DFT results

[PBEsol ΔSCF on r2SCAN+rVV10 geometries] bare Mo(110) surface, surface Mo atom (bonded to H and 10 Mo, and to C of the adsorbate; level with the adsorbate-free surface's top heavy atom) beside the adsorbed product of the step OMe* → H2C=O* + H* (earlier: OMe is adsorbed alone), at a coverage of 0.89/nm² (remark: the product may have lower forms): Mo 3d5/2 BE (vs. E_F, one-point calibration to experiment) = 227.72 eV, binding energy offset of the molybdenum 3d5/2 photoemission peak from the substrate's own peak = -0.17 eV